First-principles data

a free-standing (112) slab of tetragonal (P42/nmc) HfO2 with 8 cation layers (indices for (a, b, c) = (3.6, 3.6, 5.2) Å, 1 HCl(ads) per 36 Å² on each side) was studied in r2SCAN+rVV10 (remark: not checked against measurements; it may have no barrier to the lower form; only metastable), where its mean effective coordination number CN_eff for cation plane 1 from the top surface and its counterpart from the bottom surface equals 5.6, its mean effective coordination number CN_eff for cation plane 2 from the top surface and its counterpart from the bottom surface equals 6.1, its mean effective coordination number CN_eff for cation plane 3 from the top surface and its counterpart from the bottom surface equals 7.1 and its mean effective coordination number CN_eff for cation plane 4 from the top surface and its counterpart from the bottom surface equals 6.5.
a free-standing ZrO2 slab (parent phase: monoclinic P21/c, orientation: (011), cation layers: 8) (without adsorbed species) was studied in r2SCAN+rVV10 (remark: not checked against measurements), where its mean effective coordination number CN_eff for cation plane 1 from the top surface and its counterpart from the bottom surface equals 5.2, its mean effective coordination number CN_eff for cation plane 2 from the top surface and its counterpart from the bottom surface equals 6.4, its mean effective coordination number CN_eff for cation plane 3 from the top surface and its counterpart from the bottom surface equals 6.8 and its mean effective coordination number CN_eff for cation plane 4 from the top surface and its counterpart from the bottom surface equals 6.8.
a free-standing (100) slab of tetragonal (P42/nmc) Hf0.5Zr0.5O2 with 8 cation layers (2 H2O adsorbed on each side of the slab per 37 Å² cell, Hf and Zr on alternating planes, indexed to a 3.6 × 3.6 × 5.2 Å bulk cell) was studied in r2SCAN+rVV10 (remark: not checked against measurements), where its mean effective coordination number CN_eff for cation plane 1 from the top surface and its counterpart from the bottom surface equals 6.3, its mean effective coordination number CN_eff for cation plane 2 from the top surface and its counterpart from the bottom surface equals 7.1, its mean effective coordination number CN_eff for cation plane 3 from the top surface and its counterpart from the bottom surface equals 6.6 and its mean effective coordination number CN_eff for cation plane 4 from the top surface and its counterpart from the bottom surface equals 6.7.